compound	case	theory	remark	core-electron binding energy shift ΔCEBE of Zn 2p from the Zn mean in the defect-free film [eV]
a-InGaZnO$_4$	Zn atom (neighbours O at 1.97, 1.97, 1.97 and 1.99 Å; nearest metal Ga at 2.95 Å; 2.4 Å from the defect) at interstitial H (charge +1; as a hydroxyl; nearest metals Ga at 2.3 Å, Zn at 2.4 Å, Zn at 2.6 Å, In at 2.8 Å and In at 2.8 Å)	r2SCAN ΔSCF	not checked against measurements; a learned potential made the glass; includes a lasting rearrangement of the glass; without the cell's charged background, about 0.2 eV higher per unit of positive charge	-0.32